DFT results

PBEsol (partly with r2SCAN force constants) + T-matrix and Boltzmann transport gives a substitutional chromium impurity at the gallium site in ZnInGaO$_{4}$ in R3m (ordered host, defect charge +1, spin moment 2 μ$_{B}$ per defect, carrier scattering of phonons omitted, defect density 1E20/cm³, 300 K, single-mode RTA) (remark: the same calculation in r2SCAN missed its lab check on dopants that give free carriers; the defect's scattering is probably a little low; leaves out scattering by the defect's spin or reorientation; the real, disordered material conducts heat much less well) a phonon MFP at 50% thermal conductivity accumulation of 170 nm.

r2SCAN meta-GGA gives a free-standing [111] nanowire (d = 1.52 nm) of Ir in Fm$\bar{3}$m (85 atoms/cell) a broken-bond fraction of the ideal bulk-truncated structure (bulk bonds ≤ 3.27 Å) of 18 % and an undercoordinated atom fraction (as cut, before relaxation) of 56 %.

HSE06 on r2SCAN geometries gives an O atom (bonded to 1 In and 2 Ga; 2.93 Å from the defect) at an O vacancy holding two H (charge +2; as one H on metal and a hydroxyl; the missing O was bonded to 4 In; nearest metals In at 2.1 Å, In at 2.2 Å, In at 2.5 Å, In at 2.6 Å and Ga at 3.6 Å) in amorphous indium gallium oxide with an atomic In:Ga ratio of 2:1 (remark: such values missed their lab check; a learned potential made the glass) a ¹⁷O NMR quadrupolar coupling parameter C_Q of 5.82 MHz.

r2SCAN+rVV10 gives the etch step (*Ge)GeH2F + H2O(g) → *GeH + GeH2F(OH)(g) (H2O breaking the last Ge-Ge back bond) on Ge(111) with a monolayer of H (one on each outermost Ge atom) (simulation box with 1.25 nm² in-plane area) a Ge-O distance at the transition state (a bond that the reaction forms) of 1.93 Å, a Ge-H distance at the transition state (a bond that the reaction forms) of 2.04 Å, a scissile O–H bond length in the transition structure of 1.09 angstrom, a TS bond distance of the Ge–Ge bond cleaved in the reaction of 3.19 angstrom and a ν$_{imag}$(TS) (lower bound) of 212 1/cm.

r2SCAN+rVV10 gives a shorted capacitor of wurtzite AlN (0001) between Ti-ended TiN(111) electrodes (8 cation planes thick, rock-salt TiN strained to fit the film, abrupt single-domain model, with 1/3 N removed for each outermost cation at its top interface, polarized away from the top interface, planes counted from the interface that the polarization points away from) (remark: not checked against measurements) a local cation–anion polar displacement normal to the interface at cation plane 2 of 0.60 angstrom, a local cation–anion polar displacement normal to the interface at cation plane 3 of 0.60 angstrom, a local cation–anion polar displacement normal to the interface at cation plane 4 of 0.60 angstrom, a local cation–anion polar displacement normal to the interface at cation plane 5 of 0.60 angstrom, a local cation–anion polar displacement normal to the interface at cation plane 6 of 0.61 angstrom and a local cation–anion polar displacement normal to the interface at cation plane 7 of 0.61 angstrom.

ωB97M-V/SMD//B3LYP-D4 predicts that the fourth transition state in the aqueous cleavage of the Ge-N bond of GeF3-NH2 (a cluster model of the oxidised surface of a nitride of Ge) by water (3 further explicit waters, in pure water, associative path; at this point: Ge-O forms) has a Ge-N WBO (bond to leaving group) of 0.52, a q$_{IAO}$(central Ge) of 1.86 e, an IAO charge q(N) of the leaving atom of -0.75 e and a WBI of the forming Ge–O bond of 0.05.

RPBE gives Al substituting for Si at the (111) twin boundary in MnP-type NiSi (0.88 solute atoms per nm²) (remark: not checked against measurements; the solute's site lies off the boundary plane) an energy of segregation from the same kind of site in bulk NiSi to the most stable site (negative if bound) of 0.07 eV.

PBEsol ΔSCF on r2SCAN+rVV10 geometries predicts that a surface Co atom (bonded to 9 Co, and to I of the adsorbate; 0.1 Å above the adsorbate-free surface's top heavy atom; one of 4 alike) beside intact adsorbed SiH2I2 on bare Co(0001) surface (1.19 nm⁻² coverage) (remark: its lab check passed, but had no case like this; at best metastable, as a reacted form is lower; about the mean of a spin-split line) has a Co 2p3/2 core-level shift with respect to the substrate line of -0.19 eV.

HSE06 on r2SCAN geometries predicts that an O atom (bonded to 3 In and 1 Ga; 3.08 Å from the defect) at interstitial H (charge -1; as H on metal; nearest metals Ga at 1.6 Å, Ga at 1.9 Å, Ga at 2.6 Å, Ga at 2.9 Å and Ga at 3.0 Å) in amorphous indium gallium oxide with an atomic In:Ga ratio of 1:5 (remark: such values missed their lab check; a learned potential made the glass; usually not the lowest form at this charge) has a ¹⁷O NMR quadrupolar coupling parameter C_Q of -2.96 MHz.

ωB97M-V/SMD//B3LYP-D4 gives the aqueous wet-etch step in which two HF together break the Si-N bond of the SiCN model Si(CH$_{3}$)(NH$_{2}$)$_{2}$-NHSiH$_{3}$ (associative reaction path, 1 M etchant as a preformed complex, 3 added explicit waters) (remark: this method missed its lab check) an electronic energy of the entrance-channel complex relative to the separated-reactant asymptote of -77.3 kJ mol⁻¹, an E$_{el}$(TS1, Si-F formation) − E$_{el}$(separated reactants) of -67.7 kJ mol⁻¹, an electronic energy change from the separated reactants to the first intermediate (adduct) of -113.7 kJ mol⁻¹, a ΔE(TS2, 2 H transfers) relative to separated reactants of -110.8 kJ mol⁻¹, an electronic energy change on forming the second intermediate (an adduct) from the isolated reactants of -152.9 kJ mol⁻¹ and an electronic energy of TS3 (Si–F bond formation) relative to separated reactants of -125.2 kJ mol⁻¹.

LC-ωPBE-D3(BJ)/SMD//B3LYP-D4 predicts that the aqueous cleavage of the Ge-Si bond of Ge(SiH3)(OH)F-SiH3 (a cluster model of SiGe) by HF (3 further explicit waters, etchant at 1 mol/L, associative path) (remark: this method missed its lab check; ωB97M-V's barriers for Ge and SiGe are far above those from measured etch rates) has an activation free energy at 25 °C (largest rise from the reactants or any earlier minimum) of 171.7 kJ mol⁻¹ and a log10(k$_{Eyring}$/s⁻¹) per bond at 25 °C with 1 mol/L etchant of -17.3.

DFT (PBEsol) gives a single B adatom on bare GaN(10-10) (remark: not checked against measurements; the adatom is metastable, as it's lower once it enters or rearranges the surface) an adatom adsorption energy, E$_{ads}$ = E(slab+atom) − E(slab) − E(atom) of -5.010 eV.

r2SCAN+rVV10 predicts that one H2O molecule on free-standing monolayer h-BN with a 13-atom hole (the three rings about one B) whose 9 rim atoms each carry one H (in its physisorption well) has a centre-of-mass distance to the sheet's mid-plane of 1.01 angstrom, an in-plane distance from the molecule's centre of mass to the defect centre of 0.65 angstrom, an angle between the line from the molecule's O to the mean of its H and the normal that points away from the sheet of 15 degrees, a net Bader charge on the molecule of 0.00 e, a smallest separation between oxygen in the molecule and hydrogen in the sheet of 2.49 angstrom and a nearest guest–sheet H–H distance of 2.35 angstrom.

rev-vdW-DF2//r2SCAN+rVV10 predicts that the ligand transfer O* + BF3 → O-BF2* + F*, which hands F to a top Zr atom (originally bonded to 6 O) on bare m-ZrO$_{2}$($\bar{1}$11) surface (periodic surface cell, 1.33 nm² in area) (remark: not checked against measurements; the ligand ends on another atom) has a reaction energy ΔE$_{r}$ from the isolated reactants to the product of -1.89 eV and a reaction energy from the separated reactants to the product, at the best site found of -1.95 eV.

harmonic transition-state theory on RPBE//rev-vdW-DF2 gives the dissociation of adsorbed SiHCl$_{3}$ into adsorbed SiHCl$_{2}$ and adsorbed Cl on the Si-terminated (011) surface of PtSi (b < a < c setting) precovered with 5.1 F per nm² (slab area 1.58 × 10⁻¹⁴ cm² per cell) a log10 of the reactive sticking probability at 300 °C, assuming no blocking by the layer of -29.9.

r2SCAN meta-GGA predicts that an O atom (neighbours Zn at 1.98 Å (which has 2 O), Zn at 2.04 Å (4 O), Zn at 2.16 Å (4 O), In at 2.22 Å (5 O), Zn at 2.28 Å (4 O); 3.1 Å from the defect) at an O vacancy holding one H (charge 0; as H on metal; the missing O was bonded to 1 In and 3 Zn; nearest metals Zn at 1.7 Å, Zn at 2.0 Å, Zn at 2.2 Å, In at 2.7 Å and Zn at 3.2 Å) in amorphous indium zinc oxide with an atomic In:Zn ratio of 1:5 (remark: a learned potential made the glass) has a site-projected s spin magnetisation (PAW sphere) of 0.006 electrons and a spin-up minus spin-down p occupancy of the atom's PAW sphere of 0.056 electrons.